Task: estimate the r2SCAN result for triclinic Zr₄MgSc₃ (space group P1̄).
Answer: average Bader volume per Sc atom 17.7 Å^3, average Bader volume per Mg atom 14.2 Å^3 and average Bader volume per Zr atom 30.7 Å^3

Task: estimate the r2SCAN result for Mg2PtZn3 (space group R-3m).
Answer: average Bader volume per Mg atom 6.4 Å^3, average Bader volume per Pt atom 29.6 Å^3 and average Bader volume per Zn atom 17.7 Å^3

Q: What does r2SCAN give for monoclinic BeK₂Si₄O₁₀ (space group P2₁/c)?
A: The average Bader volume per K atom is 20.8 Å^3, the average Bader volume per Be atom is 1.4 Å^3, the average Bader volume per Si atom is 2.8 Å^3 and the average Bader volume per O atom is 17.6 Å^3.

Task: estimate the r2SCAN+rVV10 result for orthorhombic ThAuNaTe₃ (space group Cmcm).
Answer: average Bader volume per Na atom 10.9 Å^3, average Bader volume per Au atom 26.2 Å^3, average Bader volume per Th atom 23.0 Å^3 and average Bader volume per Te atom 41.4 Å^3